When TlTbTe2 (space group R-3m) is calculated with HSE06 (remark: 4f levels left out), the calculated electronic band gap is 0.94 eV. When AuTlFr2Cl6 (space group Fm-3m) is calculated with HSE06, the calculated electronic band gap is 0.00 eV. We ran r2SCAN+rVV10 on RbSbS6 (space group P2_1/c) and found that its average Bader charge of Rb is 0.86 e, its average Bader charge of Sb is 1.23 e and its average Bader charge of S is -0.35 e. We ran r2SCAN+rVV10 on Pu2Tl3KSe6 (space group C2/m) and found that its average Bader charge of K is 0.79 e, its average Bader charge of Tl is 0.57 e, its average Bader charge of Pu is 1.78 e and its average Bader charge of Se is -1.01 e.